Simulation summary

According to DFT (LDA), the point defect Sb_Ta in NNbTa (space group P31m) (Sb doping level: 16.7%) has a density of states within about 0.4 eV of the Fermi energy of 0.406 states/eV per atom.
At the DFT-PBEsol level, an In3P2Sb(010) slab (space group Imm2) (thickness t = 12.9 Å) shows a surface formation energy of 0.7 J m⁻².
According to DFT-PBE, the (110) surface of tetragonal zircon BiVO4 (space group I41/amd) (5.2 Å film) has a calculated smallest direct gap of 3.167 eV.
According to SevenNet-0+D3(BJ) (machine-learned potential), Al6AsP2Sb3 (space group P31m) has a V/N of 25 Å^3/atom.
According to PET-OMAD-S (machine-learned potential), a rutile GeO2(101) slab (space group P42/mnm) (thickness t = 4.8 Å) has a surface formation energy of 1.1 J m⁻².
According to DFT-r2SCAN, CGeSi2 (space group R3m) has a density of states within about 0.4 eV of the Fermi energy of 0.080 states/eV per atom.
According to DFT-PBE, a ScY(11-20) slab (space group P-6m2) (thickness t = 3.4 Å) has a density of states within about 0.2 eV of the Fermi energy of 2.999 states/eV per atom.
At the HSE06@PBE level, ordered Cs0.5Rb1.5Se3 (space group Cm) shows a calculated electronic band gap of 1.4 eV.
According to MACE-MPA-0 (machine-learned potential), Al3Ga2As3Sb2 (space group R3m) has a bulk modulus B0 of 59 GPa.
At the vdW-DF-cx level, WVS2Se2 (space group P3m1) shows a density of states within about 0.4 eV of the Fermi energy of 0.326 states/eV per atom, a spin polarization P close to the Fermi level of -16.98 % and a max. atomic spin moment ms of 0.685 Bohr magnetons.
At the DFT-PBE level, the point defect S_N (site 4 of 4) in ordered Al0.25Ga0.75N (space group P3m1) (1 in every 16 substituted) (remark: doubtful: it includes the strain energy of another functional's geometry) shows a ΔE_sub of 2.4 eV.
At the HSEsol level, the point defect Sb_Sn (site 1 of 2) in S7SeSn2Zr2 (space group P3m1) (Sb doping level: 25%) (remark: doubtful: the moment doesn't fit the electron count, so bands are partly filled on this k-mesh) shows a calculated gap between the highest occupied and lowest unoccupied levels of 0.000 eV, a net spin magnetization integrated over the cell of 0.625 Bohr magnetons and a max. atomic spin moment ms of 0.153 Bohr magnetons.